r²SCAN+rVV10 run on Sr2AgP in R-3m finished: electron band mass = 0.29 m0
r2SCAN run on TaNb₂O₇F in Cmmm finished: electron band mass = 0.66 m0
r²SCAN+rVV10 run on C₁₈H₁₅ClN₂O₂S in P-1 finished: electron band mass = 7.00 m0
r²SCAN+rVV10 run on Fr2(OH)Cl in P21/m finished: electron band mass = 0.33 m0
r²SCAN+U run on Ag2NiGaF7 in Imma finished: electron band mass = 0.52 m0
r2SCAN run on Li₄Sn₃S₈ in R-3m finished: electron band mass = 0.46 m0
r²SCAN+rVV10 run on LiAlBr4 in P-42c finished: electron band mass = 0.42 m0
r2SCAN run on Na₂HoSbS₄ in P2/m finished: electron band mass = 0.42 m0
r2SCAN run on ZnZrF6 in Fm-3m finished: electron band mass = 25.00 m0
r2SCAN run on Re₃HS₄ in C2/m finished: electron band mass = 0.63 m0
r²SCAN+rVV10 run on BiF₅ (bismuth(V) fluoride) in C2/c finished: electron band mass = 0.99 m0
r²SCAN+rVV10 run on K2AgNbS4 in Fddd finished: electron band mass = 1.90 m0
r2SCAN run on Sr₂MgZrS₅ in Cmc2₁ finished: electron band mass = 0.69 m0
r²SCAN+rVV10 run on Cs₃FeSe₃ in Cmce finished: electron band mass = 34.00 m0
r²SCAN+rVV10 run on CsGaAl₂Cl₈ in R-3 finished: electron band mass = 0.76 m0
r2SCAN run on VRuAs in F-43m finished: electron band mass = 0.54 m0
r²SCAN+rVV10 run on LiYPaSe4 in Imma finished: electron band mass = 1.20 m0
r2SCAN run on CaBeSi₂O₆ in C2/c finished: electron band mass = 0.54 m0
r2SCAN run on Ba₃Cu₃Sc₃InO₁₂ in I222 finished: electron band mass = 3.70 m0
r2SCAN run on NdMo2SbO9 in C2/c finished: electron band mass = 3.20 m0
r²SCAN+rVV10 run on RhGeS₃ in C2/m finished: electron band mass = 0.53 m0
r2SCAN run on Ag4SiS4 in C2 finished: electron band mass = 0.31 m0
r2SCAN run on CaAlNpO₆ in P-31c finished: electron band mass = 28.00 m0
r2SCAN run on LiSr₂US₅ in Cmc2₁ finished: electron band mass = 14.00 m0
r²SCAN+U run on CaLaMnRuO₆ in Pc finished: electron band mass = 0.86 m0
r²SCAN+rVV10 run on PtC₆N₄H₁₂Cl₂ in P-1 finished: electron band mass = 6.60 m0
r2SCAN run on Ag₂Zn(SCN)₄ in C2/c finished: electron band mass = 1.40 m0
r²SCAN+U+rVV10 run on KLiFeBr5 in C2/c finished: electron band mass = 41.00 m0
r²SCAN+U run on ZrTaVO6 in P42nm finished: electron band mass = 5.10 m0
r²SCAN+U run on Pb5MnSb2O11 in Cmcm finished: electron band mass = 0.29 m0
r2SCAN run on YZrF7 in P21 finished: electron band mass = 3.50 m0
r²SCAN+rVV10 run on Fr₄Ca₃Br₁₀ in I4/mmm finished: electron band mass = 0.40 m0